DFT results

Task: estimate the PBEsol result for Sc2Ni2Ge (space group Immm).
Answer: volume 15.3 Å³/atom

Q: What does r²SCAN give for Mg3O4Zn (space group Pm, monoclinic)?
A: The volume is 11.8 Å³/atom.

Q: What does r²SCAN give for K4Se3S (space group P3m1)?
A: The volume is 33.1 Å³/atom.

Task: estimate the HSE06 result for Ga3Mg2Ru (space group R-3m, rhombohedral) (biaxially strained by -1% in the (0001) plane).
Answer: volume 16.3 Å³/atom

Task: estimate the HISS result for BaS2Se4Sr5 (space group C2/m, monoclinic).
Answer: volume 30.4 Å³/atom

Q: What does PBEsol give for AlGaN3Sc (space group I4mm, tetragonal) (P = 5 GPa)?
A: The volume is 9.6 Å³/atom.

Task: estimate the HSE06 result for Na4RaP2 (space group R-3m) (-2% uniaxial strain along [1-100]).
Answer: volume 25.9 Å³/atom

Q: What does vdW-DF3-opt1 give for Ta3VW2 (space group P4/mmm, tetragonal)?
A: The volume is 16.2 Å³/atom.